1. La3IrAg2 in Cmmm, no. 65: DFT-r2SCAN Re(ε) at 633 nm 0.43, imaginary part of the dielectric constant at a wavelength of 633 nm 15
2. Ca2RhIr3As4 in P-4m2, no. 115: DFT-r2SCAN Rh 4d orbital occupancy per atom 8.3, Rh 4d-band center vs. E_F (occupied states) -2.97 eV, Ir 5d orbital occupancy per atom 8.0, Ir 5d-band center vs. E_F (occupied states) -3.34 eV, As 4s orbital occupancy per atom 1.6, As 4s-band center vs. E_F (occupied states) -12.37 eV
3. NaLi2VBr6 in R3, no. 146: r2SCAN+U+rVV10 spontaneous magnetization 0.095 T
4. ScCo3B2 in P6/mmm, no. 191: DFT-r2SCAN spectral reflectance R(λ) at 450 nm 46 %, spectral reflectance R(λ) at 550 nm 51 %, spectral reflectance R(λ) at 633 nm 56 %, spectral reflectance R(λ) at 650 nm 57 %
5. Pd6Au2Sb in C2/m, no. 12: DFT-r2SCAN main component V_zz of the EFG tensor at Sb -10.3 ×10²¹ V/m², asymmetry parameter η of the Sb EFG tensor 0.80, unsigned quadrupole coupling constant (QCC) of Sb 136 MHz, highest nuclear quadrupole resonance frequency of antimony 37.0 MHz
6. VOI in Pmmn, no. 59: r2SCAN+U+rVV10 CBM effective mass 2.90 m_e
7. VPd12Al3 in P4/mmm, no. 123: DFT-r2SCAN shortest Pd–Al bond length 2.69 angstrom, closest Pd–Pd contact distance 2.72 angstrom, shortest V–Pd bond length 2.72 angstrom
8. CeNiGa in P-62m: DFT-r2SCAN average volume per atom 18 Å³/atom
9. AcMnOTe2 in C2/m, no. 12: DFT-r2SCAN spontaneous magnetization 0.39 T, degree of spin polarisation at the Fermi energy 69 %
10. Sr2Pt2In3Sn in Cm, no. 8: DFT-r2SCAN modulus of rigidity (G) 31.9 GPa, Young's modulus 81.3 GPa, Poisson's ratio ν 0.27, ρ_calc 8.66 g/cc, bulk modulus −V(∂P/∂V) 56.8 GPa, A^U 0.77
11. Rh2AgSn in Fm-3m, no. 225: DFT-r2SCAN L* 78, CIELAB a* 3, yellowness (b*) 8, CIELAB chroma C* 9
12. Ba3CdNb2O9 in P-3m1, no. 164: DFT-r2SCAN density of states effective mass for electrons 1.6 m_e, N_C (300 K) 5.3e+19 per cm³, energy difference between the first and second conduction bands 0.12 eV, valence-band hole effective mass 1.4 m_e, hole density-of-states effective mass 6.3 m_e, effective density of states in the valence band at 300 K 3.9e+20 per cm³
13. Rb3Mn2I2Cl5 in I4/mmm, no. 139: DFT-HSE06 computed energy gap 4.8 eV
14. W2MnFe5B2 in P4/mbm, no. 127: DFT-r2SCAN main component V_zz of the EFG tensor at W 13.3 ×10²¹ V/m², asymmetry parameter η of the W EFG tensor 0.28, main component V_zz of the EFG tensor at Mn -1.73 ×10²¹ V/m², asymmetry parameter η of the Mn EFG tensor 0.00, unsigned quadrupole coupling constant (QCC) of Mn 13.8 MHz, highest nuclear quadrupole resonance frequency of manganese 4.15 MHz
15. C5H9LiO2 in P21/c, no. 14: r2SCAN+rVV10 hole density-of-states effective mass 14 m_e, effective density of states in the valence band at 300 K 1.3e+21 per cm³, energy separation between the two highest valence bands 0.00 eV
16. Rb4Nd3SmSe8 in R-3m, no. 166: r2SCAN+rVV10 energy separation between the two highest valence bands 0.00 eV
17. Ba2MgAg3As4 in P-4m2, no. 115: DFT-r2SCAN imaginary dielectric function ε_2 (interband only) at 3 eV 12, imaginary dielectric function ε_2 (interband only) at 5 eV 7.2
18. SnNbF6 in C2/m, no. 12: DFT-r2SCAN F 2p orbital occupancy per atom 5.6, centre of gravity of the occupied F 2p states with respect to the top of the valence band -6.68 eV
19. La2Ru in P42/mnm, no. 136: DFT-r2SCAN unscreened plasma energy of the conduction electrons 2.04 eV, lowest bulk plasmon energy 10.32 eV, −Re(ε)/Im(ε) at a wavelength of 633 nm 0.00, solar energy absorption of an opaque layer 43 %, visible light transmission (VLT) through a 10 nm film 23 %, width of the hyperbolic region 0.00 eV
20. NbPd6Au5 in Cmmm, no. 65: DFT-r2SCAN Fermi-level DOS including spin-orbit effects 0.32 per eV per atom
21. CaZrNi10 in Pmmm: DFT-r2SCAN Zr 4d orbital occupancy per atom 3.0, Zr 4d-band center vs. E_F (occupied states) -2.91 eV, Ni 3d orbital occupancy per atom 8.9, Ni 3d-band center vs. E_F (occupied states) -2.03 eV
22. C11H12N4S2 in P-1: r2SCAN+rVV10 hull distance 237 meV/atom, energy of cohesion 4.75 eV/atom, ρ_calc 1.49 g/cc
23. Rb2Te2 in P-62m, no. 189: r2SCAN+rVV10 shifted to the HSE06 gap n(E ⊥ c) at 589 nm 1.91, RI at 589 nm (along c) 2.83
24. Y8GeP3Te3 in R-3m, no. 166: r2SCAN+rVV10 spectral reflectance R(λ) at 450 nm 30 %, spectral reflectance R(λ) at 550 nm 27 %, spectral reflectance R(λ) at 633 nm 28 %, spectral reflectance R(λ) at 650 nm 27 %